Simulation summary

compound, space group, case, theory, remark, result
ThTl4Po4, C2/m, -, r2SCAN+rVV10, -, field gradient Vzz (Th) -8.60 ×10²¹ V/m²; field gradient's asymmetry (Th) 0.78; quadrupole coupling size (Th) 647 MHz; highest NQR line (Th) 177 MHz
CrCaKF₆, P3̄1c, -, r2SCAN+U, -, mean Bader charge (K) 0.92 e; mean Bader charge (Ca) 1.69 e; mean Bader charge (Cr) 2.05 e; mean Bader charge (F) -0.78 e
SnScCsF₆, P3, -, HSE06, -, calculated least direct gap 6.09 eV; calculated band gap with spin-orbit coupling 5.94 eV; calculated least direct gap with spin-orbit coupling 6.05 eV
beta-nickel hydroxide, -, -, r2SCAN+U+rVV10, -, distance to the next valence band of its spin 0.00 eV
Mn2O(PO4), Pnma, -, r2SCAN+U, -, gap slope with pressure -34.5 meV/GPa; calculated gap slope with log volume 3.57 eV; calculated least direct gap slope with log volume 3.57 eV; log moment slope with log volume 0.05; hydrostatic bulk modulus 104 GPa
AlGa₂Y₂, Immm, -, r2SCAN, -, reflectance (450 nm) 47 %; reflectance (550 nm) 49 %; reflectance (633 nm) 50 %; reflectance (650 nm) 51 %
TaSrKS₄, P2₁/m, -, r2SCAN, -, r2SCAN gap without the coupling 2.79 eV
Zr₂CeLiN₄, Cmcm, -, r2SCAN, -, volume 12.2 Å³ per atom
CuYSbO, P4/nmm, -, r2SCAN, "metallic, and in good metals electrons carry most of the heat", bulk over shear modulus 2.30; longitudinal sound speed 4.47 km/s; transverse sound speed 2.34 km/s; mean sound speed 2.62 km/s; Debye temperature 294 K; minimum lattice thermal conductivity 0.72 W/(m K)
In₄Pd₂RhBa, R3̄m, -, r2SCAN, -, shear modulus 30.4 GPa; Young's modulus 79.1 GPa; Poisson ratio 0.30; density 8.15 g/cm³; hydrostatic bulk modulus 62.5 GPa; universal anisotropy index 2.1
NiK₂TeO₆, R3, -, r2SCAN+U, -, nearest neighbours (Ni–O) 1.90 Å; nearest neighbours (Te–O) 1.94 Å; nearest neighbours (K–O) 2.52 Å
BiMg₂H, Pnma, -, r2SCAN, -, field gradient Vzz (Bi) -8.21 ×10²¹ V/m²; field gradient's asymmetry (Bi) 0.17; quadrupole coupling size (Bi) 83.8 MHz; highest NQR line (Bi) 13.9 MHz; field gradient Vzz (H) -0.50 ×10²¹ V/m²; field gradient's asymmetry (H) 0.27
CrZnF₆, R3̄, -, r2SCAN+U, -, bulk over shear modulus 1.06; longitudinal sound speed 4.27 km/s; transverse sound speed 2.76 km/s; mean sound speed 3.03 km/s; Debye temperature 395 K; minimum lattice thermal conductivity 1.0 W/(m K)
SnFrSe₂S, P1̄, tin-119 Mössbauer spectra, r2SCAN+rVV10, -, isomer shift against CaSnO3 or SnO2 (Sn) 1.37 mm/s; quadrupole splitting (Sn) 0.56 mm/s; field gradient Vzz (Sn) -6.52 ×10²¹ V/m²; field gradient's asymmetry (Sn) 0.45
SrCa2O3, P-3m1, -, r2SCAN shifted to the HSE06 gap, -, refractive index at long wavelengths 1.82; electronic permittivity 3.33; refractive index at 589 nm 1.85; birefringence at long wavelengths 0.000; birefringence at 589 nm 0.001; Abbe number 40
Fe₂Mg₂Sc₅, Cmce, -, r2SCAN, -, "electrons per atom (filled shells, Sc 3d) 1.9; band centre from the Fermi level (filled shells, Sc 3d) -1.31 eV; electrons per atom (filled shells, Fe 3d) 6.9; band centre from the Fermi level (filled shells, Fe 3d) -2.28 eV"
Al₂SrP₂, P6₃/mmc, -, r2SCAN, -, energy of formation -0.86 eV per atom
GdSc₃B₄O₁₂, P1̄, -, r2SCAN, -, net moment 0.35 μB per atom
CoFeF4, P21/c, -, r2SCAN+U, -, nearest neighbours (Fe–F) 2.00 Å; nearest neighbours (Co–F) 2.02 Å
PON9, P21/c, -, r2SCAN+rVV10, -, field gradient Vzz (P) -5.12 ×10²¹ V/m²; field gradient's asymmetry (P) 0.37; field gradient Vzz (O) 7.13 ×10²¹ V/m²; field gradient's asymmetry (O) 0.18; quadrupole coupling size (O) 4.41 MHz; highest NQR line (O) 1.32 MHz
Y₅Te₆, C2/m, -, r2SCAN+rVV10, -, states at the Fermi level 0.44 per eV per atom
tetragonal Sn₃Ru₂, -, -, r2SCAN, -, elastic constant (C11) 214 GPa; elastic constant (C12) 134 GPa; elastic constant (C13) 94.2 GPa; elastic constant (C33) 195 GPa; elastic constant (C44) 71.4 GPa; elastic constant (C66) 87.2 GPa
Sn₃Y₂La₃, P6₃/mcm, -, r2SCAN, -, electrons outside the atoms per formula unit 0.08
Fe₂MoV₃, Cmmm, -, r2SCAN, -, mean Bader charge (V) 0.75 e; mean Bader charge (Mo) -0.73 e; mean Bader charge (Fe) -0.75 e